First-principles data

| crystal | space group | method | magnetic moment [Bohr magnetons per atom] |
|---|---|---|---|
| cerium iron carbide Ce2Fe17C3 | R-3m | r2SCAN meta-GGA | 1.88 |
| Gd2BiI2 | P-3m1 | r2SCAN+rVV10 | 0.00 |